the study of a defect (r2SCAN, against HSE06's band edges) run on Ag2ZnIn2S5 (Cm), Si on S's site finished: defect formation energy E_f (E_F at midgap, most favorable chemical potentials) = 3.08 eV